Relaxed structures from a DFT study of the ligand transfer F* + Ga(CH3)3 → CH3* + GaF(CH3)2, which hands CH3 to a top Al atom (originally bonded to 6 F) on α-AlF3(01-12) at its sixfold site

They can include metastable forms and reference structures, such as a clean host or a free molecule. Learned potentials proposed many of the starting structures, and made any amorphous part.

A slab (Al48C3F144GaH9), relaxed in r2SCAN+rVV10 with the first 56 atoms held:
205
Lattice="13.872 0 0 0.5614 13.8607 0 0 0 27.5" pbc="T T F"
F 6.68 0.451 6
F 13.616 0.451 6.001
F 3.353 3.916 6
F 10.285 3.914 6.001
F 6.958 7.379 6.001
F 13.898 7.383 6
F 3.633 10.847 6
F 10.57 10.849 6
F 1.965 0.369 7.363
F 8.901 0.369 7.363
F 3.991 1.794 7.396
F 10.927 1.794 7.397
F 5.574 3.834 7.363
F 12.509 3.834 7.362
F 0.663 5.26 7.395
F 7.6 5.259 7.396
F 2.246 7.3 7.363
F 9.181 7.299 7.362
F 4.272 8.725 7.396
F 11.207 8.725 7.395
F 5.854 10.765 7.363
F 12.791 10.765 7.363
F 0.944 12.19 7.396
F 7.88 12.19 7.396
Al 0.153 0.141 7.579
Al 7.089 0.141 7.579
Al 3.762 3.606 7.579
Al 10.697 3.606 7.58
Al 0.434 7.072 7.579
Al 7.37 7.071 7.579
Al 4.042 10.536 7.579
Al 10.978 10.537 7.579
Al 3.605 0.18 7.966
Al 10.541 0.18 7.967
Al 0.277 3.646 7.966
Al 7.214 3.645 7.967
Al 3.886 7.111 7.966
Al 10.822 7.111 7.965
Al 0.559 10.576 7.966
Al 7.494 10.576 7.966
F 6.93 1.913 8.076
F 13.866 1.913 8.076
F 2.002 3.298 8.083
F 8.938 3.297 8.086
F 3.603 5.378 8.076
F 10.539 5.378 8.075
F 5.611 6.763 8.085
F 12.546 6.763 8.082
F 7.211 8.843 8.075
F 14.147 8.843 8.077
F 2.283 10.227 8.084
F 9.219 10.228 8.083
F 3.883 12.308 8.076
F 10.819 12.308 8.077
F 5.891 13.693 8.084
F 12.827 13.693 8.084
F 4.142 3.34 9.423
F 11.076 3.343 9.423
F 0.811 6.797 9.419
F 7.749 6.806 9.424
F 4.426 10.261 9.418
F 11.356 10.269 9.422
F 8.034 13.732 9.417
F 1.071 13.754 9.465
F 3.297 0.607 9.613
F 10.257 0.601 9.624
F 6.896 4.075 9.614
F 13.839 4.053 9.62
F 3.571 7.535 9.615
F 10.506 7.538 9.614
F 7.182 10.999 9.615
F 14.107 11 9.609
F 5.464 0.6 10.855
F 0.669 2.009 10.945
F 7.604 2.022 10.875
F 2.13 4.061 10.874
F 9.061 4.072 10.873
F 4.274 5.482 10.881
F 11.208 5.487 10.874
F 5.737 7.53 10.876
F 12.672 7.53 10.879
F 0.946 8.935 10.855
F 7.884 8.948 10.881
F 2.412 10.978 10.866
F 9.348 10.995 10.883
F 4.573 12.403 10.865
F 11.497 12.411 10.89
F 12.403 0.597 10.963
Al 7.211 0.28 11.129
Al 3.878 3.738 11.139
Al 10.815 3.745 11.137
Al 0.552 7.201 11.132
Al 7.489 7.209 11.138
Al 4.166 10.671 11.128
Al 11.102 10.675 11.136
Al 0.283 0.266 11.232
Al 3.754 0.275 11.343
Al 7.35 3.749 11.346
Al 4.024 7.209 11.346
Al 10.958 7.212 11.347
Al 0.696 10.662 11.325
Al 7.633 10.679 11.348
Al 10.683 0.283 11.38
Al 0.416 3.74 11.36
F 3.502 2.04 11.615
F 10.419 2.054 11.616
F 5.598 3.426 11.612
F 12.529 3.433 11.618
F 7.1 5.513 11.615
F 14.036 5.512 11.607
F 2.27 6.888 11.613
F 9.204 6.891 11.615
F 3.778 8.973 11.613
F 10.709 8.975 11.613
F 5.88 10.348 11.614
F 12.817 10.337 11.609
F 7.381 12.44 11.612
F 14.327 12.404 11.63
F 2.581 13.785 11.607
F 9.481 13.818 11.598
F 6.9 0.749 12.863
F 3.575 4.214 12.876
F 10.498 4.232 12.868
F 7.179 7.676 12.877
F 14.118 7.675 12.875
F 3.848 11.138 12.864
F 10.809 11.136 12.877
F 0.048 0.659 12.981
F 1.082 10.314 13.041
F 4.754 13.858 13.047
F 11.009 0.012 13.097
F 0.822 3.519 13.072
F 7.734 3.483 13.069
F 4.419 6.94 13.068
F 11.344 6.937 13.071
F 8.023 10.399 13.068
F 2.182 0.649 14.332
F 1.234 12.442 14.316
F 9.036 0.634 14.445
F 4.292 2.158 14.405
F 11.208 2.175 14.418
F 5.724 4.125 14.435
F 12.662 4.153 14.402
F 0.957 5.619 14.442
F 7.866 5.618 14.421
F 2.402 7.586 14.399
F 9.331 7.57 14.435
F 4.564 9.08 14.398
F 11.484 9.071 14.39
F 6.016 11.038 14.416
F 8.156 12.533 14.4
Al 7.305 0.416 14.508
Al 3.98 3.889 14.524
Al 10.926 3.9 14.508
Al 0.662 7.343 14.517
Al 7.586 7.352 14.525
Al 4.278 10.817 14.503
Al 11.193 10.804 14.522
F 12.957 10.996 14.502
Al 0.451 0.355 14.738
Al 0.868 10.768 14.82
Al 3.882 0.411 14.877
Al 0.549 3.851 14.909
Al 7.488 3.866 14.907
Al 4.163 7.336 14.9
Al 11.1 7.332 14.907
Al 7.777 10.797 14.904
F 12.588 0.034 15.037
Al 10.822 0.418 14.99
F 5.687 0.082 15.086
F 0.222 2.099 15.074
F 7.17 2.068 15.119
F 2.364 3.561 15.112
F 9.291 3.578 15.083
F 3.849 5.543 15.129
F 10.787 5.542 15.142
F 5.959 7.03 15.107
F 12.905 7.037 15.093
F 7.454 8.997 15.132
F 2.65 10.461 15.087
F 9.567 10.459 15.09
F 4.132 12.456 15.107
F 0.547 8.995 15.158
F 11.06 12.421 15.16
F 1.415 13.839 16.415
F 3.65 0.805 16.482
F 0.253 4.277 16.495
F 7.221 4.264 16.501
F 3.856 7.78 16.478
F 10.837 7.779 16.49
F 0.644 11.189 16.495
F 7.497 11.215 16.492
C 10.488 0.918 16.852
H 9.72 1.693 16.948
H 11.385 1.316 17.338
H 10.151 0.085 17.476
H 3.324 10.912 17.662
H 3.887 12.611 17.706
Ga 1.377 12.507 17.867
C 3.186 11.89 18.125
H 12.788 12.917 18.164
C 13.652 12.997 18.823
H 13.164 0.171 19.162
H 3.394 11.782 19.19
H 13.497 12.357 19.691

A slab (Al48C3F144GaH9), relaxed in r2SCAN+rVV10 with the first 56 atoms held:
205
Lattice="13.872 0 0 0.5614 13.8607 0 0 0 27.5" pbc="T T F"
F 6.68 0.451 6
F 13.616 0.451 6.001
F 3.353 3.916 6
F 10.285 3.914 6.001
F 6.958 7.379 6.001
F 13.898 7.383 6
F 3.633 10.847 6
F 10.57 10.849 6
F 1.965 0.369 7.363
F 8.901 0.369 7.363
F 3.991 1.794 7.396
F 10.927 1.794 7.397
F 5.574 3.834 7.363
F 12.509 3.834 7.362
F 0.663 5.26 7.395
F 7.6 5.259 7.396
F 2.246 7.3 7.363
F 9.181 7.299 7.362
F 4.272 8.725 7.396
F 11.207 8.725 7.395
F 5.854 10.765 7.363
F 12.791 10.765 7.363
F 0.944 12.19 7.396
F 7.88 12.19 7.396
Al 0.153 0.141 7.579
Al 7.089 0.141 7.579
Al 3.762 3.606 7.579
Al 10.697 3.606 7.58
Al 0.434 7.072 7.579
Al 7.37 7.071 7.579
Al 4.042 10.536 7.579
Al 10.978 10.537 7.579
Al 3.605 0.18 7.966
Al 10.541 0.18 7.967
Al 0.277 3.646 7.966
Al 7.214 3.645 7.967
Al 3.886 7.111 7.966
Al 10.822 7.111 7.965
Al 0.559 10.576 7.966
Al 7.494 10.576 7.966
F 6.93 1.913 8.076
F 13.866 1.913 8.076
F 2.002 3.298 8.083
F 8.938 3.297 8.086
F 3.603 5.378 8.076
F 10.539 5.378 8.075
F 5.611 6.763 8.085
F 12.546 6.763 8.082
F 7.211 8.843 8.075
F 14.147 8.843 8.077
F 2.283 10.227 8.084
F 9.219 10.228 8.083
F 3.883 12.308 8.076
F 10.819 12.308 8.077
F 5.891 13.693 8.084
F 12.827 13.693 8.084
F 4.138 3.34 9.424
F 11.077 3.335 9.415
F 0.818 6.795 9.416
F 7.745 6.806 9.423
F 4.429 10.268 9.418
F 1.096 13.732 9.422
F 8.027 13.737 9.423
F 11.339 10.294 9.466
F 3.287 0.607 9.614
F 10.236 0.578 9.626
F 6.892 4.071 9.614
F 13.836 4.069 9.614
F 3.572 7.536 9.615
F 10.505 7.531 9.612
F 7.202 11 9.62
F 14.117 11.011 9.608
F 2.42 10.997 10.85
F 5.451 0.602 10.868
F 12.395 0.592 10.878
F 0.665 2.013 10.884
F 7.596 2.021 10.881
F 2.128 4.062 10.876
F 9.058 4.067 10.87
F 4.273 5.484 10.884
F 11.211 5.474 10.858
F 5.735 7.531 10.881
F 12.677 7.516 10.866
F 0.966 8.94 10.857
F 7.884 8.947 10.887
F 4.557 12.415 10.883
F 9.356 10.997 10.953
F 11.497 12.406 10.962
Al 0.269 0.271 11.135
Al 7.206 0.279 11.139
Al 3.879 3.744 11.138
Al 10.813 3.74 11.127
Al 0.554 7.205 11.126
Al 7.491 7.21 11.14
Al 4.167 10.674 11.131
Al 11.11 10.664 11.235
Al 3.742 0.284 11.347
Al 0.413 3.743 11.346
Al 7.348 3.749 11.347
Al 4.023 7.214 11.349
Al 10.961 7.199 11.344
Al 0.707 10.67 11.321
Al 10.68 0.278 11.381
Al 7.638 10.679 11.362
F 3.491 2.047 11.617
F 10.423 2.052 11.597
F 5.593 3.425 11.614
F 12.533 3.422 11.608
F 7.095 5.511 11.613
F 14.043 5.507 11.615
F 2.27 6.886 11.612
F 9.203 6.875 11.608
F 10.716 8.945 11.623
F 3.772 8.977 11.614
F 12.852 10.321 11.611
F 5.876 10.354 11.605
F 7.372 12.445 11.614
F 14.335 12.429 11.619
F 2.551 13.819 11.612
F 9.478 13.829 11.623
F 13.836 0.727 12.877
F 6.868 0.752 12.869
F 3.569 4.211 12.878
F 10.502 4.211 12.86
F 7.175 7.671 12.878
F 14.118 7.681 12.86
F 3.851 11.139 12.874
F 1.174 10.396 13.03
F 10.871 11.05 12.982
F 4.128 0.015 13.071
F 11.083 0.085 13.092
F 0.813 3.466 13.064
F 7.727 3.48 13.07
F 4.406 6.943 13.074
F 11.352 6.876 13.053
F 7.979 10.4 13.081
F 11.511 9.004 14.329
F 13.031 11.063 14.316
F 2.111 0.649 14.408
F 9.025 0.674 14.393
F 4.256 2.151 14.425
F 5.716 4.108 14.438
F 12.673 4.133 14.382
F 0.958 5.607 14.387
F 7.855 5.613 14.419
F 2.392 7.573 14.422
F 9.329 7.555 14.417
F 4.53 9.079 14.416
F 6.001 11.031 14.448
F 8.135 12.551 14.421
Al 0.369 0.431 14.522
Al 7.296 0.424 14.511
F 11.23 2.176 14.452
Al 3.975 3.889 14.526
Al 10.925 3.898 14.503
Al 0.652 7.338 14.501
Al 7.586 7.353 14.526
Al 4.269 10.817 14.519
F 1.252 12.541 14.483
Al 11.277 10.751 14.744
Al 0.848 10.782 14.805
Al 3.874 0.404 14.907
Al 0.549 3.874 14.893
Al 7.487 3.866 14.909
Al 4.158 7.332 14.913
Al 11.104 7.333 14.881
Al 7.791 10.793 14.92
Al 10.787 0.416 14.985
F 11.054 12.497 15.047
F 5.668 0.105 15.103
F 12.646 0.085 15.138
F 0.243 2.077 15.126
F 7.162 2.07 15.133
F 2.349 3.564 15.103
F 9.289 3.571 15.072
F 3.844 5.535 15.136
F 10.797 5.527 15.13
F 5.951 7.026 15.102
F 12.917 7.001 15.095
F 0.525 9.004 15.089
F 7.447 8.986 15.146
F 2.63 10.496 15.113
F 9.542 10.456 15.064
F 4.12 12.462 15.124
F 11.754 10.467 16.419
F 3.558 0.799 16.494
F 0.25 4.296 16.476
F 7.224 4.269 16.503
F 10.827 7.705 16.483
F 3.85 7.757 16.495
F 0.549 11.122 16.487
F 7.486 11.213 16.504
C 10.431 0.907 16.846
H 9.706 1.724 16.931
H 10.018 0.077 17.428
H 11.323 1.24 17.385
H 12.933 7.954 17.563
H 0.769 8.458 17.77
Ga 13.087 10.443 17.873
C 13.614 8.603 18.111
H 12.665 12.903 18.118
C 12.715 12.073 18.822
H 13.572 8.33 19.166
H 11.759 12.007 19.342
H 13.493 12.279 19.557

A slab (Al48CF143H3), relaxed in r2SCAN+rVV10 with the first 56 atoms held:
195
Lattice="13.872 0 0 0.5614 13.8607 0 0 0 27.5" pbc="T T F"
F 6.68 0.451 6
F 13.616 0.451 6.001
F 3.353 3.916 6
F 10.285 3.914 6.001
F 6.958 7.379 6.001
F 13.898 7.383 6
F 3.633 10.847 6
F 10.57 10.849 6
F 1.965 0.369 7.363
F 8.901 0.369 7.363
F 3.991 1.794 7.396
F 10.927 1.794 7.397
F 5.574 3.834 7.363
F 12.509 3.834 7.362
F 0.663 5.26 7.395
F 7.6 5.259 7.396
F 2.246 7.3 7.363
F 9.181 7.299 7.362
F 4.272 8.725 7.396
F 11.207 8.725 7.395
F 5.854 10.765 7.363
F 12.791 10.765 7.363
F 0.944 12.19 7.396
F 7.88 12.19 7.396
Al 0.153 0.141 7.579
Al 7.089 0.141 7.579
Al 3.762 3.606 7.579
Al 10.697 3.606 7.58
Al 0.434 7.072 7.579
Al 7.37 7.071 7.579
Al 4.042 10.536 7.579
Al 10.978 10.537 7.579
Al 3.605 0.18 7.966
Al 10.541 0.18 7.967
Al 0.277 3.646 7.966
Al 7.214 3.645 7.967
Al 3.886 7.111 7.966
Al 10.822 7.111 7.965
Al 0.559 10.576 7.966
Al 7.494 10.576 7.966
F 6.93 1.913 8.076
F 13.866 1.913 8.076
F 2.002 3.298 8.083
F 8.938 3.297 8.086
F 3.603 5.378 8.076
F 10.539 5.378 8.075
F 5.611 6.763 8.085
F 12.546 6.763 8.082
F 7.211 8.843 8.075
F 14.147 8.843 8.077
F 2.283 10.227 8.084
F 9.219 10.228 8.083
F 3.883 12.308 8.076
F 10.819 12.308 8.077
F 5.891 13.693 8.084
F 12.827 13.693 8.084
F 4.14 3.339 9.424
F 11.077 3.339 9.422
F 0.812 6.803 9.423
F 7.748 6.804 9.423
F 4.421 10.269 9.423
F 11.357 10.271 9.424
F 1.092 13.734 9.423
F 8.029 13.734 9.423
F 3.295 0.603 9.616
F 10.238 0.594 9.624
F 6.899 4.07 9.615
F 13.839 4.07 9.615
F 3.575 7.533 9.616
F 10.51 7.533 9.615
F 7.182 10.998 9.615
F 14.12 10.998 9.616
F 5.458 0.596 10.879
F 12.395 0.595 10.89
F 0.67 2.015 10.879
F 7.603 2.016 10.881
F 2.131 4.062 10.878
F 9.065 4.063 10.876
F 4.277 5.48 10.884
F 11.213 5.48 10.879
F 5.739 7.527 10.879
F 12.675 7.525 10.88
F 0.95 8.943 10.88
F 7.885 8.944 10.881
F 2.413 10.99 10.878
F 9.347 10.991 10.878
F 4.559 12.41 10.883
F 11.496 12.41 10.896
Al 0.274 0.274 11.14
Al 7.212 0.275 11.14
Al 3.882 3.74 11.141
Al 10.818 3.74 11.138
Al 0.555 7.205 11.141
Al 7.491 7.206 11.14
Al 4.164 10.67 11.141
Al 11.1 10.671 11.141
Al 0.418 3.743 11.35
Al 7.353 3.744 11.349
Al 3.746 0.278 11.352
Al 10.684 0.278 11.38
Al 4.026 7.208 11.352
Al 10.962 7.208 11.351
Al 0.699 10.672 11.35
Al 7.634 10.674 11.35
F 3.496 2.042 11.615
F 10.429 2.046 11.615
F 5.599 3.42 11.612
F 12.536 3.421 11.61
F 7.103 5.508 11.614
F 14.041 5.506 11.615
F 2.272 6.884 11.612
F 9.208 6.885 11.611
F 3.777 8.972 11.615
F 10.713 8.97 11.613
F 5.88 10.349 11.611
F 12.818 10.346 11.61
F 7.384 12.437 11.614
F 14.324 12.434 11.615
F 2.554 13.815 11.61
F 9.486 13.817 11.616
F 6.901 0.743 12.875
F 13.848 0.742 12.874
F 3.577 4.203 12.879
F 10.51 4.211 12.872
F 7.184 7.671 12.878
F 14.121 7.667 12.879
F 3.859 11.135 12.879
F 10.789 11.127 12.876
F 4.135 0.007 13.072
F 11.058 0.021 13.099
F 0.815 3.474 13.068
F 7.738 3.473 13.069
F 4.416 6.934 13.07
F 11.35 6.933 13.071
F 1.097 10.389 13.065
F 8.019 10.395 13.068
F 2.125 0.629 14.426
F 4.266 2.14 14.417
F 11.217 2.155 14.439
F 5.726 4.095 14.432
F 12.671 4.112 14.396
F 0.944 5.607 14.425
F 7.869 5.606 14.412
F 2.402 7.561 14.415
F 9.336 7.555 14.421
F 4.546 9.069 14.41
F 11.488 9.064 14.412
F 6.009 11.019 14.432
F 12.952 11.013 14.399
F 1.239 12.528 14.387
F 8.147 12.531 14.398
Al 0.383 0.404 14.519
Al 7.309 0.409 14.521
F 9.046 0.62 14.453
Al 3.982 3.877 14.529
Al 10.928 3.884 14.516
Al 0.659 7.344 14.528
Al 7.593 7.344 14.527
Al 4.266 10.806 14.528
Al 11.207 10.801 14.521
Al 3.886 0.393 14.917
Al 0.553 3.857 14.908
Al 7.492 3.86 14.911
Al 4.164 7.325 14.913
Al 11.102 7.324 14.915
Al 0.84 10.792 14.903
Al 7.779 10.788 14.911
Al 10.818 0.406 15.024
F 5.685 0.087 15.099
F 12.646 0.064 15.103
F 0.249 2.056 15.118
F 7.181 2.059 15.127
F 2.355 3.555 15.103
F 9.295 3.561 15.084
F 3.856 5.524 15.131
F 10.8 5.523 15.135
F 5.964 7.02 15.098
F 12.903 7.021 15.1
F 0.536 8.99 15.134
F 7.468 8.988 15.135
F 2.64 10.483 15.101
F 9.575 10.472 15.085
F 11.085 12.428 15.146
F 4.142 12.453 15.131
F 3.601 0.811 16.5
F 0.245 4.259 16.492
F 7.224 4.27 16.499
F 3.873 7.744 16.494
F 10.809 7.742 16.496
F 0.543 11.228 16.479
F 7.505 11.218 16.494
C 10.522 0.882 16.889
H 9.741 1.638 17.025
H 11.424 1.286 17.36
H 10.227 0.026 17.503
